At the PBEsol level, CsLi2CuS2 (P-6m2) shows a formation enthalpy of -0.2 eV atom⁻¹.
At the PET-MAD-S 1.6+D3(BJ) (machine-learned potential) level, Hf4SSe6Te (Pm) shows a formation enthalpy of -1.5 eV atom⁻¹.